Simulation summary

Crystal  Symmetry  Case  Method  Work function Φ [eV]
MgNiAl2  P4/mmm  (001) surface, no spin  r²SCAN  3.42